We ran r²SCAN on LaRhPdSnSb in No. 129 and found that its R at λ = 450 nm is 38 %, its R at λ = 550 nm is 40 %, its R at λ = 633 nm is 43 % and its R at λ = 650 nm is 45 %.
When RhPd₂Sn₄ in No. 12 is calculated with r²SCAN, the R at λ = 450 nm is 54 %, the R at λ = 550 nm is 54 %, the R at λ = 633 nm is 59 % and the R at λ = 650 nm is 60 %.
When Sr6Mg5In in Cmmm is calculated with r²SCAN, the R at λ = 450 nm is 57 %, the R at λ = 550 nm is 63 %, the R at λ = 633 nm is 59 % and the R at λ = 650 nm is 58 %.
We ran r²SCAN on CaMg₄Sn₃ in No. 123 and found that its R at λ = 450 nm is 58 %, its R at λ = 550 nm is 54 %, its R at λ = 633 nm is 51 % and its R at λ = 650 nm is 50 %.
When Y6Cu2Al in Immm is calculated with r²SCAN, the R at λ = 450 nm is 49 %, the R at λ = 550 nm is 51 %, the R at λ = 633 nm is 57 % and the R at λ = 650 nm is 58 %.
When PrPd₂Si₂ in No. 139 is calculated with r²SCAN, the R at λ = 450 nm is 34 %, the R at λ = 550 nm is 48 %, the R at λ = 633 nm is 54 % and the R at λ = 650 nm is 56 %.
We ran r²SCAN+rVV10 on La₈Sb₄AsSe₃ in No. 166 and found that its R at λ = 450 nm is 33 %, its R at λ = 550 nm is 31 %, its R at λ = 633 nm is 31 % and its R at λ = 650 nm is 30 %.
We ran r²SCAN on CaYAu2 in P4/mmm and found that its R at λ = 450 nm is 33 %, its R at λ = 550 nm is 41 %, its R at λ = 633 nm is 64 % and its R at λ = 650 nm is 66 %.
When Ca₂AgGa₃Al₄ in No. 115 is calculated with r²SCAN, the R at λ = 450 nm is 61 %, the R at λ = 550 nm is 58 %, the R at λ = 633 nm is 52 % and the R at λ = 650 nm is 52 %.
When LaCu₃Zn in No. 107 is calculated with r²SCAN, the R at λ = 450 nm is 50 %, the R at λ = 550 nm is 62 %, the R at λ = 633 nm is 70 % and the R at λ = 650 nm is 71 %.
When Sr₂NiScPO₃ in No. 129 is calculated with r²SCAN, the R at λ = 450 nm is 14 %, the R at λ = 550 nm is 19 %, the R at λ = 633 nm is 19 % and the R at λ = 650 nm is 21 %.
We ran r²SCAN on PdPtAgAl in No. 99 and found that its R at λ = 450 nm is 53 %, its R at λ = 550 nm is 58 %, its R at λ = 633 nm is 68 % and its R at λ = 650 nm is 68 %.